monoclinic ZrO2 in P21/c, Cl on O's site next to interstitial O, charge -2, spin 1/2, on the O site with 3 Zr at a mean 2.09 Å, about C1 symmetry, nucleus: Zr with 7 O at 2.06 to 2.28 Å, 3.15 Å from the atom with the most spin by DD-PBE0 on HSE06 geometries (remark: not checked against measurements) -> ⁹¹Zr quadrupole coupling constant C_Q -11.5 MHz
wurtzite aluminum nitride, Zr_{Al}–Mg_{Al}, charge +1, spin 1/2, about Cs symmetry, nucleus: Zr with 5 N at 2.03 to 2.91 Å, part of the defect, 5.03 Å from the atom with the most spin by PBEsol on HSE06 geometries -> ⁹¹Zr quadrupole coupling constant C_Q -15.0 MHz, Voronoi spin population of the atom 0.004 electrons
HfZrO4 in Pc, C on O's site next to F on O's site, polar orthorhombic phase, Hf and Zr in alternate (001) planes, charge -2, spin 1/2, on the O site with 1 Hf and 2 Zr at a mean 2.11 Å and the O site with 2 Hf and 2 Zr at a mean 2.19 Å, about C1 symmetry, nucleus: Zr with 7 O at 2.08 to 2.22 Å, 3.31 Å from the atom with the most spin by r2SCAN on HSE06 geometries (remark: not checked against measurements) -> ⁹¹Zr quadrupole coupling constant C_Q 13.9 MHz